compound, symmetry, theory, K_0 [GPa]
cubic AcPt4In, F-43m, r2SCAN, 151
orthorhombic NiZnSb, Pnma, r2SCAN, 100